DFT results

CrB-type YSi
functional: DFT-r2SCAN
magnetic moment per atom: 0.00 μB/atom

KRuP [P4/nmm]
functional: the RPA on formation and cohesion (on r2SCAN's orbitals)
RPA formation energy: -0.513 eV per atom

ordered Sc2Te2.5Se0.5 [C2/m]
functional: DFT-r2SCAN
incompressibility: 40 GPa

Cu2CdSiSeS3 [Cm]
functional: DD-r2SCANH with spin-orbit coupling
calculated E_g: 2.22 eV

beta-PbF2
functional: DFT-HSE06
calculated smallest valence-to-conduction band separation at the same k-point: 5.86 eV
calculated band gap including spin-orbit coupling: 5.34 eV
experimental value: band gap = 5.0 eV (cubic)

Ba4Zn [I4/mmm]
functional: DFT-r2SCAN
largest atom-resolved magnetic moment: 0.13 Bohr magnetons
saturation magnetisation μ_0M_s: 0.00 T
Fermi-level spin polarization magnitude: 0.00 %
magnetic energy difference ΔE = E_other − E_FM (lowest-energy other order): -7 meV per magnetic atom

ordered CdTe0.25Se0.75 [Pmm2]
functional: the RPA on a reaction (on r2SCAN's orbitals)
RPA energy of the decomposition reaction yielding solid selenium: 1.45 eV per Se atom

SnI2Cl2 [C2/c]
functional: r2SCAN+rVV10
mass per unit volume: 3.87 g/cm^3
energy relative to competing phases: 8 meV per atom
cohesive energy: 2.58 eV per atom